We ran PET-OMat-S (machine-learned potential) on TaCoCuAl (space group Pmm2, #25) and found that its arithmetic mean of the Voigt and Reuss shear moduli is 36.11 GPa, its modulus of elasticity (Hill average) is 100.7 GPa, its isotropic Poisson ratio (VRH) is 0.394, its longitudinal sound speed in the polycrystalline material is 4.557 km/s, its polycrystalline shear wave velocity is 1.908 km/s and its Debye temperature Θ_D from the average sound velocity is 267.7 K.
We ran LDA on InSiTe3 (space group P-31m, #162) (+0.8% biaxial strain in the (0001) plane) and found that its ΔE vs. the undeformed cell is 1.082 meV/atom and its average in-plane normal stress (+ tensile, − compressive) is 0.744 GPa.
When MgAuIn (space group F-43m) is calculated with r2SCAN, the average DOS within approximately ±0.2 eV of the Fermi level is 0.378 states/eV per atom and the average electron speed at the Fermi level is 11.15 10⁵ m/s.
When Ti3AuN (space group Pm-3m, #221) is calculated with r2SCAN, the ΔH_f is -1.15 eV atom⁻¹.
When K3NaS4O10 (space group Pm, #6) is calculated with PBEsol (remark: doubtful), the direction-averaged hole mass m_h (harmonic mean) is 7.910 mₑ.
We ran r2SCAN on wolframite-type InVO4 (space group P2/c, #13) (+0.75% biaxial strain in the (100) plane) and found that its computed lowest direct bandgap is 1.935 eV.
We ran r2SCAN on KInGe2O6 (space group C2/c, #15) and found that its relative permittivity ε_r (electronic contribution, averaged over directions) is 3.281 and its orientationally averaged refractive index in the long-wavelength limit is 1.811.
We ran PET-MAD-S 1.6 (machine-learned potential) on Al5P3Se3 (space group Pmm2, #25) and found that its incompressibility is 57 GPa.
When BaCu2O2 (space group I41/amd, #141) (at 6 GPa) is calculated with r2SCAN, the κ_l,avg (300 K) is 3.534 W m-1 K-1, the 300 K lattice thermal conductivity (LTC) transverse to the c axis is 3.910 W m-1 K-1, the lattice thermal conductivity in the c direction at 300 K is 2.783 W m-1 K-1 and the average lattice thermal conductivity of the isotopically pure crystal at 300 K is 3.553 W m-1 K-1.
We ran r2SCAN on Na2CaGeCl6 (space group R3, #146) (-0.75% biaxial strain in the (0001) plane) and found that its ΔE vs. the undeformed cell is 0.340 meV/atom and its average in-plane normal stress (+ tensile, − compressive) is -0.284 GPa.
When SnB2O3F2 (space group P31m) is calculated with r²SCAN+rVV10, the frequency of the lowest Γ-point optical mode (negative values denote imaginary frequencies) is 127.0 cm^-1.
When Mg2ZnIn (space group Cmmm, #65) is calculated with r2SCAN, the volume per atom is 20.2 A^3/atom.
We ran r²SCAN+D4 on MgCdZn3S5 (space group R3m, #160) (+1% biaxial strain in the (0001) plane) and found that its volume per atom is 21.3 A^3/atom.
When PtSiP2 (space group P-4m2, #115) (on the lattice of NiSiP2) is calculated with r²SCAN-L, the average DOS within approximately ±0.2 eV of the Fermi level is 0.280 states/eV per atom and the average electron speed at the Fermi level is 5.899 10⁵ m/s.
When Ba3Ti2S6 (space group I4/mmm, #139) (-1% biaxial strain in the (001) plane) is calculated with HSE06 (remark: doubtful), the volume per atom is 25.0 A^3/atom.
We ran PBEsol on NbCu3 (space group P63/mmc, #194) and found that its volume per atom is 13.1 A^3/atom.